Q: What does r2SCAN+rVV10 give for C12H12Cl4CuN2 in P-1?
A: The magnetic moment is 0.00 μB/atom.

Q: What does r2SCAN+rVV10 give for MnTi2Te6 in P-3m1?
A: The magnetic moment is 0.35 μB/atom.

Task: estimate the r2SCAN+U result for Li3CuB3O7 in P-1.
Answer: magnetic moment 0.00 μB/atom

Task: estimate the r2SCAN meta-GGA result for Sc3ZrIr4 in R-3m.
Answer: magnetic moment 0.11 μB/atom